Simulation summary

Within HISS, interstitial Ir in zinc-blende GaAs (F-43m) (net spin 2 μB at charge +1 and 1 μB at charge 0, in a metastable form at charge +1) (remark: the spin is unsure; other motions may carry the capture; such barriers missed their lab check, and real ones can be far lower) is found to have a Marcus activation energy for electron capture by the defect in charge state +1 of 0.59 eV. Iridium on the aluminum site (IrAl) in corundum (aluminium oxide) (net spin 0 μB at charge 0 and 1 μB at charge -1) was studied in DD-r2SCAN (remark: such barriers missed their lab check, and real ones can be far lower), where its Marcus activation energy for electron capture by the defect in charge state 0 equals 0.11 eV. The iron-hydrogen pair (Fe(i)–H(i)) in diamond cubic elemental silicon (net spin 2 μB at charge +1 and 3 μB at charge 0, in a metastable form at charge +1) was studied in DFT-HSE06 (remark: such barriers missed their lab check, and real ones can be far lower), where its Marcus activation energy for electron capture by the defect in charge state +1 equals 1.87 eV, its classical hole capture barrier at charge 0 from the configuration coordinate diagram equals 0.03 eV and its activation barrier for capture of a hole at charge 0, Marcus model equals 0.03 eV. Tantalum on the silicon site (TaSi) in 4H-carborundum (on the quasi-cubic site of Si, net spin 0 μB at charge +1 and 1 μB at charge 0) was studied in DD-r2SCAN (remark: such barriers missed their lab check, and real ones can be far lower), where its Marcus activation energy for electron capture by the defect in charge state +1 equals 0.16 eV. Within DFT-r2SCAN, manganese on the gallium site (MnGa) in monoclinic indium gallium zinc oxide (P2/m) (with its cations ordered, net spin 4 μB at charge 0 and 5 μB at charge -1) (remark: one charge would lose its carrier to a band; from an extrapolated curve; such barriers missed their lab check, and real ones can be far lower) is found to have a Marcus activation energy for electron capture by the defect in charge state 0 of 0.60 eV, a classical hole capture barrier at charge -1 from the configuration coordinate diagram of 0.30 eV and an activation barrier for capture of a hole at charge -1, Marcus model of 0.37 eV. Within DFT-HSE06, a silicon interstitial (Si(i)) in quartz (silicon dioxide) (P3_221) (net spin 0 μB at charge +4 and 1 μB at charge +3, in a metastable form at charge +4) (remark: one charge is never the lowest (negative U); an unsure charge correction; other motions may carry the capture; the carrier moves to other atoms on the way, and a lower barrier may exist; one vibration describes it poorly; such barriers missed their lab check, and real ones can be far lower) is found to have a Marcus activation energy for electron capture by the defect in charge state +4 of 1.17 eV. An interstitial nitrogen atom (N(i)) in monoclinic hafnium dioxide (P2_1/c) (net spin 0 μB at charge -1 and 1 μB at charge -2) was studied in DFT-HSE06 (remark: one charge is never the lowest (negative U); the carrier changes its orbital on the way; one vibration describes it poorly; the host also self-traps holes; from an extrapolated curve; such barriers missed their lab check, and real ones can be far lower), where its activation barrier for capture of a hole at charge -2, Marcus model equals 0.10 eV. The gallium vacancy (VGa) in β-gallia (on the Ga site with 4 O neighbours at a mean 1.84 Å, net spin 1 μB at charge 0 and 2 μB at charge -1, in a metastable form at charge 0) was studied in DFT-r2SCAN (remark: one charge is never the lowest (negative U); may be a broken-symmetry spin state; from an extrapolated curve; such barriers missed their lab check, and real ones can be far lower), where its Marcus activation energy for electron capture by the defect in charge state 0 equals 0.86 eV. The gallium vacancy (VGa) in alpha-gallium(III) nitride (net spin 2 μB at charge -1 and 1 μB at charge -2) was studied in HISS (remark: such barriers missed their lab check, and real ones can be far lower), where its Marcus activation energy for electron capture by the defect in charge state -1 equals 0.41 eV and its activation barrier for capture of a hole at charge -2, Marcus model equals 0.84 eV. Within DFT-HSE06, sulfur on the oxygen site (SO) in cubic indium sesquioxide (net spin 0 μB at charge +6 and 1 μB at charge +5) (remark: it has rearranged away from the named sites; the same atoms are lower as another defect; a lower electronic state was found; one charge is never the lowest (negative U); an unsure charge correction; one vibration describes it poorly; from an extrapolated curve; such barriers missed their lab check, and real ones can be far lower) is found to have a Marcus activation energy for electron capture by the defect in charge state +6 of 0.25 eV. Within DD-r2SCAN, the hafnium vacancy (VHf) in zircon-type hafnium orthosilicate (net spin 1 μB at charge -3 and 0 μB at charge -4) (remark: one charge is never the lowest (negative U); the carrier changes its orbital on the way; such barriers missed their lab check, and real ones can be far lower) is found to have an activation barrier for capture of a hole at charge -4, Marcus model of 0.28 eV. Interstitial H in zinc-blende SiGe (F-43m) (an ordered alloy, net spin 0 μB at charge +1 and 1 μB at charge 0, in a metastable form at charge 0) was studied in DFT-HSE06 (remark: one charge is never the lowest (negative U); such barriers missed their lab check, and real ones can be far lower), where its Marcus activation energy for electron capture by the defect in charge state +1 equals 0.13 eV, its classical hole capture barrier at charge 0 from the configuration coordinate diagram equals 1.25 eV and its activation barrier for capture of a hole at charge 0, Marcus model equals 2.25 eV. Within HISS, Mn on Hf's site in HfZrO4 (Pc) (net spin 3 μB at charge 0 and 4 μB at charge -1) (remark: such barriers missed their lab check, and real ones can be far lower) is found to have a Marcus activation energy for electron capture by the defect in charge state 0 of 1.41 eV. Within DD-r2SCAN, silicon on the nitrogen site (SiN) in wurtzite aluminium nitride (P6_3mc) (net spin 2 μB at charge +3 and 3 μB at charge +2) (remark: one charge is never the lowest (negative U); the spin is unsure; one vibration describes it poorly; such barriers missed their lab check, and real ones can be far lower) is found to have a Marcus activation energy for electron capture by the defect in charge state +3 of 0.97 eV, a classical hole capture barrier at charge +2 from the configuration coordinate diagram of 0.05 eV and an activation barrier for capture of a hole at charge +2, Marcus model of 0.00 eV. Palladium on the zinc site (PdZn) in wurtzite zinc(II) oxide (net spin 3 μB at charge +1 and 2 μB at charge 0) was studied in DFT-HSE06 (remark: such barriers missed their lab check, and real ones can be far lower), where its Marcus activation energy for electron capture by the defect in charge state +1 equals 0.11 eV, its classical hole capture barrier at charge 0 from the configuration coordinate diagram equals 0.06 eV and its activation barrier for capture of a hole at charge 0, Marcus model equals 0.04 eV. Within HISS, a vacancy of Si in Si2N2O (Cmc21) (net spin 0 μB at charge -2 and 1 μB at charge -3, in a metastable form at charge -2) (remark: a lower electronic state was found; the carrier changes its orbital on the way; one vibration describes it poorly; such barriers missed their lab check, and real ones can be far lower) is found to have a Marcus activation energy for electron capture by the defect in charge state -2 of 0.00 eV. The magnesium-vacancy pair (MgSi–VN) in beta-trisilicon tetranitride (on the N site with 3 Si neighbours at a mean 1.73 Å, net spin 1 μB at charge 0 and 0 μB at charge -1) was studied in DFT-r2SCAN (remark: one charge is never the lowest (negative U); from an extrapolated curve; such barriers missed their lab check, and real ones can be far lower), where its Marcus activation energy for electron capture by the defect in charge state 0 equals 1.97 eV, its classical hole capture barrier at charge -1 from the configuration coordinate diagram equals 0.14 eV and its activation barrier for capture of a hole at charge -1, Marcus model equals 0.15 eV.